Computed values

At the SevenNet-0 (machine-learned potential) level, an In dopant on an Al site (next to 4 Al, 2 Nb and 6 Ti) in orthorhombic Ti2NbAl3 [No. 65] (substituted fraction x = 1/18) shows a substitution energy E_sub of 0.75 eV.

According to GGA-PBEsol, a Rh dopant on a Ta site in double perovskite Sr2AlTaO6 [No. 225] (substituted fraction x = 1/4) has a substitution energy E_sub of 9.15 eV.